First-principles data

formula, space group, case, method, remark, result, experiment
ZnSnS3, R-3, -, rVV10, without LO-TO splitting, highest Γ-point phonon frequency 332 cm-1, -
CoSn2, I4/mcm, uniaxial strain ε = -3% along [110], hybrid DFT (HSE06), -, lowest Γ-point phonon frequency excluding acoustic modes (imaginary reported as negative) 99.63 cm-1, -
Hf2ZrSe2Te4, P3m1, -, r2SCAN+D3(BJ), -, cell volume per atom 29.0 Å³/atom, -
SnSi4Ge5, Imm2, -, DFT (r2SCAN), -, ΔHf 0.04 eV atom⁻¹, -
Y2O3, Pbcn, at 10 GPa, DFT (PBEsol), -, εs 17.7, Y2O3 (Ia-3): static permittivity 15 (gate dielectric)
BaPb3S4, Cmmm, -, DFT (r2SCAN), -, ΔHf -1.12 eV atom⁻¹, -
Ca3BrCl5, Amm2, -, PET-OMat-S (machine-learned potential), -, G_Hill 12.14 GPa; Young's modulus (Voigt–Reuss–Hill average) 31.94 GPa; Poisson's ratio from the Hill-averaged bulk and shear moduli 0.316; longitudinal sound velocity vl (polycrystalline) 4.056 km/s; transverse sound velocity vt of the polycrystalline aggregate 2.104 km/s; θD from elastic constants 238.5 K, -
La2Ru2SiGe, Imma, -, DFT (r2SCAN), -, mean interatomic distance between silicon and its 4 nearest neighbouring atoms 2.422 Å, -